Simulation summary

AgSbS (Pnma), substitutional P impurity at the S site (PS), site fraction 1/8 | SCAN+rVV10 (remark: doubtful: it includes the strain energy of another functional's geometry) | substitution energy: 1.0 eV
copper germanium selenide (Cu2GeSe3) (P31m), substitutional Al impurity at the Ge site (AlGe), site fraction 1/6 | vdW-DF (remark: doubtful: it includes the strain energy of another functional's geometry) | substitution energy: -2.2 eV